DFT results

[GGA-PBEsol] TiN (space group Fm-3m), Cl adatom on the (100) surface, unreconstructed vicinal (501) face with terraces 10.5 Å across, ledges along [010] decorated with one Cl per 8.4 Å, each binding to 1 Ti in the edge row and 1 Ti at the foot of the ledge (remark: not checked against measurements): energy relative to the most stable terrace site = -0.91 eV
[r2SCAN+rVV10 on rescaled PBEsol geometries] Rh (space group Fm-3m), Cl adatom on the (111) surface, Cl adsorbed in a threefold fcc hollow at the close-packed B step (triangular microfacet), coordinated to 2 edge and 1 terrace Rh, one adsorbate every 8.0 Å along the step, unreconstructed stepped (332) with 12.3 Å wide terraces (remark: not checked against measurements; run without spin, though the metal is nearly magnetic): energy relative to the most stable terrace site = -0.16 eV